DFT results

Formula; Space group; System; Method; Surface energy [J/m²]
Hf5Si3(0001); #193; another cut; r²SCAN; 2.05
Zr5NiSb3(21-30); #193; no spin; r²SCAN; 1.35
HgCd4S5; I-4; (210) surface; r2SCAN+rVV10; 0.54
BaAg2SiS4; I-42m; (100) surface; r²SCAN; 0.38
AgBi2F12(10-2); #2; -; r2SCAN+rVV10; 0.28
SrCu2O2; I41/amd; (100) surface; r²SCAN; 0.74
CdIn2SnAs4(102); #121; -; r²SCAN; 0.58
ScMoSi(20-21); #189; -; r²SCAN; 1.96
In2BiSe(100); #141; -; r2SCAN+rVV10; 0.46
AgTaF6 (silver hexafluorotantalate); #132; (102) face; r2SCAN+rVV10; 0.25
tetragonal silicon disulfide(110); -; -; r2SCAN+rVV10; 0.80
Ca2Pd3Cu(21-31); #166; -; r²SCAN; 1.18
FeAu3(110); #123; -; r²SCAN; 1.02
Ta4NbRe3; Pmmm; (001) surface; r²SCAN; 2.99
Li2SbSe3; P-1; (01-1) surface; r²SCAN; 0.20
MgTe6O13(11-20); #148; -; r²SCAN; 0.42